First-principles data

[DFT (r2SCAN)] TiPt5Ga (P4/mmm), (100) slab, terminated by a half layer of TiPt2, with Pt3Ga beneath: Ti surface-atom displacement along the outward normal, referenced to the slab center = -0.35 angstrom, Pt surface-atom displacement along the outward normal, referenced to the slab center = 0.03 angstrom
[DFT (r2SCAN)] SrLaCu2Si2 (P-3m1), (10-10) slab, terminated by Cu (out of CuSi), with Si (out of CuSi) and SrLa beneath: Cu surface-atom displacement along the outward normal, referenced to the slab center = -0.30 angstrom